A Mg substitutional on W (Mg_W) in Rh3W [P63/mmc, hexagonal] (1-in-6 replacement) was studied in GGA-PBEsol, where its density of states N(E) averaged over approximately EF ± 0.4 eV equals 0.693 states/eV per atom.